Simulation summary

transition-state theory on optB88-vdW//r2SCAN+rVV10 gives the reaction Ru(acac)3 → C15H20O6Ru* + H* (by C-H scission; Ru(acac)3 = tris(acetylacetonato)ruthenium) on clean (110) surface of tungsten (1.48 nm² slab cell, gas phase at 10 Pa) (remark: r2SCAN+rVV10 missed its lab check on sticking probabilities; a lower path may exist; assumes that the H is carried off; crowded by its periodic images; the adsorbed molecule has a nearly broken bond) a common logarithm of the net per-site reaction rate in s⁻¹ at 150 °C, competition from other reactions ignored of -5.7, a common logarithm of the net per-site reaction rate in s⁻¹ at 250 °C, competition from other reactions ignored of -1.9, a common logarithm of the net per-site reaction rate in s⁻¹ at 350 °C, competition from other reactions ignored of 0.8 and a common logarithm of the net per-site reaction rate in s⁻¹ at 450 °C, competition from other reactions ignored of 2.7.
transition-state theory on optB88-vdW//r2SCAN+rVV10 predicts that the reaction Hf(NMe2)4 → Hf(NMe2)3* + NMe2* (Hf(NMe2)4 = tetrakis(dimethylamido)hafnium) at a full inhibitor layer of isopropanol (bound by iPrOH → C3H7O* + ½ H2; 3.4 per nm²) on bare Cu(111) (1.48 nm² cell, gas at 10 Pa) (remark: not checked against measurements; from a constrained structure, not a true saddle; the inhibitors move aside, over an unknown barrier; the product can fall back, so it assumes a further step that takes 1 s; with estimated vibrations) has a common logarithm of the net per-site reaction rate in s⁻¹ at 150 °C, competition from other reactions ignored of -34.5, a common logarithm of the net per-site reaction rate in s⁻¹ at 250 °C, competition from other reactions ignored of -31.5 and a common logarithm of the net per-site reaction rate in s⁻¹ at 350 °C, competition from other reactions ignored of -29.4.
transition-state theory on rev-vdW-DF2//r2SCAN+rVV10 gives the reaction O-[C3H9Si]* + Co(iPr-amd)2 → O-Co(iPr-amd)* + [C3H9Si]iPr-amd (Co(iPr-amd)2 = bis(N,N'-diisopropylacetamidinato)cobalt) at a full inhibitor layer of (dimethylamino)trimethylsilane (bound by SiMe3(NMe2) + H* → SiC3H9* + C2H7N; 2.8 per nm²), less one molecule per cell, on amorphous SiO2 with 4.1×10¹⁴ OH/cm² (1.45 nm² slab cell, gas phase at 10 Pa) (remark: not checked against measurements; a higher saddle may lie on the way; an unconfirmed saddle; one patch of a glass that a learned potential made; the separated products may be too high; the slab has a lower form; with estimated vibrations) a common logarithm of the net per-site reaction rate in s⁻¹ at 150 °C, competition from other reactions ignored of -39.8, a common logarithm of the net per-site reaction rate in s⁻¹ at 250 °C, competition from other reactions ignored of -33.2 and a common logarithm of the net per-site reaction rate in s⁻¹ at 350 °C, competition from other reactions ignored of -28.6.
transition-state theory on rev-vdW-DF2//r2SCAN+rVV10 predicts that Mo(CO)6 adsorbed on a full inhibitor layer of acetic acid (bound by AcOH → C2H3O* + O* + ½ H2; 3.9 per nm²) on bare Mo(110) (1.54 nm² cell) (remark: not checked against measurements; with estimated vibrations) has a lg(k_des/s⁻¹), molecular desorption, T = 150 °C of 12.4.
r2SCAN+rVV10 gives bis(diethylamino)silane adsorbed on a full inhibitor layer of butanethiol (bound by BuSH → C4H9S* + ½ H2; 5.7 per nm²), less one molecule per cell, on clean (0001) surface of ruthenium (lateral cell area: 1.57 nm²) (remark: not checked against measurements) an adsorption energy for molecular (undissociated) adsorption, negative if favorable of -0.63 eV.
rev-vdW-DF2//r2SCAN+rVV10 predicts that dicobalt hexacarbonyl tert-butylacetylene adsorbed on a full inhibitor layer of butanethiol (bound by BuSH → C4H9S* + ½ H2; 5.6 per nm²), less one molecule per cell, on pristine TiN(100) (lateral cell area: 1.78 nm²) (remark: not checked against measurements; its electronic state is in doubt; the reference layer relaxed to a lower form) has an adsorption energy for molecular (undissociated) adsorption, negative if favorable of -0.48 eV.
transition-state theory on ωB97M-V//r2SCAN+rVV10 gives the reaction Hf(NEtMe)4 → HfC12H32N4(H)* (in which the surface's O-H bond parts, with what it took from the surface in brackets; Hf(NEtMe)4 = tetrakis(ethylmethylamido)hafnium) at a full inhibitor layer of trimethoxy(propyl)silane (bound by Si(nPr)(OMe)3 + H* → SiC5H13O2* + CH4O; 2.5 per nm²), less one molecule per cell, on amorphous HfO2 with 6.7 OH per nm² (1.19 nm² cell, gas at 10 Pa) (remark: not checked against measurements; crowded by its periodic images; one patch of a glass that a learned potential made; with estimated vibrations) an Arrhenius activation energy of the surface reaction starting from the adsorbed state at 250 °C of 0.27 eV and a log10 of the one-way (forward) rate per site in s⁻¹ at 250 °C, with no reverse reaction of 1.6.
transition-state theory on ωB97M-V//r2SCAN+rVV10 predicts that tetrakis(tert-butoxo)hafnium adsorbed on a-Al2O3 surface covered with fluorine at 7.2 atoms/nm² (lateral cell area: 2.22 nm²) (remark: not checked against measurements; includes a rearrangement of the surface; one patch of a glass that a learned potential made; the slab has a lower form) has an Arrhenius activation energy Ea,des for desorption of the intact molecule, T = 250 °C of 2.82 eV, a lg(k_des/s⁻¹), molecular desorption, T = 150 °C of -10.0, a lg(k_des/s⁻¹), molecular desorption, T = 250 °C of -3.5, a lg(k_des/s⁻¹), molecular desorption, T = 350 °C of 0.8 and a lg(k_des/s⁻¹), molecular desorption, T = 450 °C of 4.0.
transition-state theory on optB88-vdW//r2SCAN+rVV10 predicts that the reaction HfCp(NMe2)3 → Hf(C5H5)(NMe2)2* + NMe2* (with further changes of bonds; HfCp(NMe2)3 = (cyclopentadienyl)tris(dimethylamido)hafnium) on amorphous InGaZnO4 with 6.9×10¹⁴ OH/cm² (1.16 nm² slab cell, gas phase at 10 Pa) (remark: r2SCAN+rVV10 missed its lab check on sticking probabilities; a lower path may exist; crowded by its periodic images; one patch of a glass that a learned potential made; the slab has a lower form; with estimated vibrations) has a log k (base 10, k in s⁻¹) for the surface reaction from the adsorbed state at 250 °C of 3.5.
transition-state theory on r2SCAN+rVV10 predicts that the reaction Hf(NMe2)4 → Hf(NMe2)3* + NMe2* (Hf(NMe2)4 = tetrakis(dimethylamido)hafnium) on pristine TiC(100) (1.21 nm² slab cell, gas phase at 10 Pa) (remark: this method missed its lab check on sticking probabilities; crowded by its periodic images) has an Arrhenius activation energy of the surface reaction starting from the adsorbed state at 250 °C of 1.15 eV, a log10(A / s⁻¹) for the reaction from the adsorbed state at 250 °C of 13.6, a log k (base 10, k in s⁻¹) for the surface reaction from the adsorbed state at 250 °C of 2.5, a log kb (base 10, backward reaction, s⁻¹) at 250 °C of 5.7 and a log10 of the one-way (forward) rate per site in s⁻¹ at 250 °C, with no reverse reaction of 2.5.
rev-vdW-DF2//r2SCAN+rVV10 gives the reaction Ru(acac)2(CO)2 → Ru(acac)(CO)2* + acac* (Ru(acac)2(CO)2 = bis(acetylacetonato)dicarbonylruthenium) on clean (111) surface of platinum (lateral cell area: 1.67 nm²) (remark: r2SCAN+rVV10 missed its lab check on barriers; a higher saddle may lie on the way; its electronic state is in doubt; the saddle may be that of another motion) a TS energy relative to separated reactants of -1.32 eV.
transition-state theory on HSE06-D3(BJ)//r2SCAN+rVV10 predicts that the reaction N-H* + HfCl4 → N-HfCl3* + HCl at a full inhibitor layer of (3-aminopropyl)triethoxysilane (bound by APTES → SiC9H22NO3* + H*; 1.7 per nm²), less one molecule per cell, on a-Si3N4 slab terminated by NH2 (4.3 nm⁻²) and NH (4.3 nm⁻²) (1.16 nm² slab cell, gas phase at 10 Pa) (remark: not checked against measurements; an unconfirmed saddle; its edge-sharing tetrahedra may be unusually reactive; one patch of a glass that a learned potential made; the slab has a lower form; with estimated vibrations) has an Arrhenius activation energy of the surface reaction starting from the adsorbed state at 250 °C of 0.72 eV, a log k (base 10, k in s⁻¹) for the surface reaction from the adsorbed state at 250 °C of 6.2, a log kb (base 10, backward reaction, s⁻¹) at 250 °C of 12.1 and a log10 of the reaction probability per surface collision at 250 °C of 0.0.
r2SCAN+rVV10 predicts that the reaction MoOF3* + H2 → MoHOF2* + HF on wurtzite CoO(0001) with 5.7 bridging OH per nm² (a model of cobalt's native oxide), carrying the product of MoOF4 → MoOF3* + F* (lateral cell area: 1.40 nm²) (remark: the precursor's own reaction is doubtful; the saddle covers only part of the step) has a zero-point energy of the transition state less that of the separated reactants of 0.10 eV.
r2SCAN+rVV10 predicts that the reaction O-H* + RuO4 → O-RuO3(OH)* on GaN(0001) with 0.75 ML OH + 0.25 ML H2O on the surface Ga atoms (lateral cell area: 1.05 nm²) (remark: this method missed its lab check on barriers; a higher saddle may lie on the way; a lower path may exist; other bonds change too; the polar slab has an unscreened field; the slab has a lower form) has an energy barrier with respect to the adsorbed state of 1.02 eV and a TS energy relative to separated reactants of 0.56 eV.
transition-state theory on optB88-vdW//r2SCAN+rVV10 gives MoCl5 adsorbed on a full inhibitor layer of (dimethylamino)trimethylsilane (bound by SiMe3(NMe2) → SiC5H14N* + ½ H2; 0.9 per nm²) on clean NiSi(010) facet (space group No. 62 in the Pnma setting, shortest lattice vector b) (1.13 nm² slab cell, gas phase at 10 Pa) (remark: not checked against measurements; the slab has a lower form; with estimated vibrations) a common logarithm of the fraction of sites occupied by the intact molecule at equilibrium at 400 °C, disregarding reactions of 0.0.